Simulation summary

compound; case; functional; remark; ¹⁷⁷Hf Fermi contact hyperfine interaction [MHz]; dipolar ¹⁷⁷Hf hyperfine coupling constant T (A∥ = a_iso + 2T) [MHz]
m-hafnium(IV) oxide; pair made of a scandium dopant on a hafnium site and a niobium dopant on a hafnium site (Sc_Hf–Nb_Hf), charge +1, spin 1/2, about C1 symmetry, nucleus: Hf with 7 O at 2.03 to 2.23 Å, 2.15 Å from the atom with the most spin; r2SCAN on HSE06 geometries; the isotropic part lacks core polarization; -17.3; -0.58